chalcopyrite AgAlS2 [I-42d], Pt substituting for Ag, 1 in 8; HSE06; calculated gap between filled and empty levels 1.484 eV; net spin moment of the cell 1 μB; largest spin moment on one atom 0.580 μB
Ga3PAs2 [Pm, #6], point defect Va_As⁰ (site 3 of 4), supercell of 24 atoms; HSE06; calculated gap between filled and empty levels 0.000 eV
cadmium carbodiimide [R-3m, #166], point defect Au_Cd, on 1 of 8 sublattice sites; HSE06; calculated gap between filled and empty levels 1.162 eV; net spin moment of the cell 1 μB; largest spin moment on one atom 0.465 μB
hexagonal tungsten silicide, point defect Te_W, on 1 of 9 sublattice sites; r²SCAN+SOC; calculated gap between filled and empty levels 0.000 eV
In2PAs [Pmn21, #31], point defect Zn_In (next to 4 As), on 1 of 16 sublattice sites; PBEsol+D3(BJ); calculated gap between filled and empty levels 0.000 eV
CsCuBr3 [C2221], neutral Cu vacancy, 40-atom cell; HSE06 (remark: doubtful); calculated gap between filled and empty levels 0.471 eV; net spin moment of the cell 1 μB
Na2GeSe3 [P21/c], P substituting for Se (site 2 of 3), 1 in 12; PBEsol; calculated gap between filled and empty levels 0.413 eV
YScN2 [R3m, #160], point defect N_i⁰, supercell of 48 atoms; HSE06; calculated gap between filled and empty levels 0.000 eV; net spin moment of the cell 1 μB
MgPdCuO4 [Imma, #74], point defect Va_Cu⁰, supercell of 28 atoms; PBEsol (remark: doubtful: the moment doesn't fit the electron count, so bands are partly filled on this k-mesh); calculated gap between filled and empty levels 0.000 eV
NaBa3NbO6 [R-3c, #167], point defect Va_Nb⁰, supercell of 44 atoms; DD-RSH-CAM; calculated gap between filled and empty levels 2.293 eV; net spin moment of the cell 5 μB; largest spin moment on one atom 0.829 μB
CaGeO3 wollastonite [P-1], Cu substituting for Ge (site 2 of 3), 1 in 6; DD-r²SCANH; calculated gap between filled and empty levels 4.065 eV; net spin moment of the cell 3 μB; largest spin moment on one atom 1.119 μB
ZnGaBi [F-43m, #216], point defect Va_Zn⁰, supercell of 24 atoms; PBEsol; calculated gap between filled and empty levels 0.000 eV
MgV2HfO6 [R3, #146]; HSE06; calculated gap between filled and empty levels 2.329 eV; largest spin moment on one atom 1.667 μB
BaSn3S4 [Pm], Al substituting for Sn (site 3 of 3), 1 in 12; SOGGA; calculated gap between filled and empty levels 0.000 eV
GaNbO4 [I41md], neutral Ga vacancy, 36-atom cell; r2SCAN; calculated gap between filled and empty levels 0.417 eV
ZrBrCl, point defect Se_Cl in a sheet, dopant: Se, 25%; HISS; calculated gap between filled and empty levels 0.798 eV; net spin moment of the cell 1 μB; largest spin moment on one atom 0.545 μB
Si2N2O [Cmc21], V substituting for Si, 1 in 16; HSE06; calculated gap between filled and empty levels 3.003 eV; net spin moment of the cell 1 μB; largest spin moment on one atom 0.974 μB
LiSeAsS [Cm, #8], point defect Si_As, dopant: Si, 12.5%; PBEsol; calculated gap between filled and empty levels 0.000 eV
In3PAsSb [P-4m2, #115], point defect Va_P⁰ (site 1 of 2), supercell of 24 atoms; HSE06; calculated gap between filled and empty levels 0.000 eV
Cs3TeO4F [P-43m, #215], point defect Cl_O, on 1 of 16 sublattice sites; HSE06; calculated gap between filled and empty levels 1.752 eV; net spin moment of the cell 1 μB; largest spin moment on one atom 0.215 μB
RhFeNi2O6 [R3, #146]; r2SCAN; calculated gap between filled and empty levels 0.025 eV
CuSnBi [F-43m], neutral Cu vacancy, 24-atom cell; r2SCAN; calculated gap between filled and empty levels 0.000 eV
Sn3Ge2Si7 [P3m1, #156], point defect Va_Sn⁰ (site 3 of 3), supercell of 48 atoms; HSE06; calculated gap between filled and empty levels 0.000 eV
LiNbO3-type zinc metatitanate [R3c, #161], point defect Ir_Ti, on 1 of 8 sublattice sites; HSEsol; calculated gap between filled and empty levels 1.539 eV; net spin moment of the cell 1 μB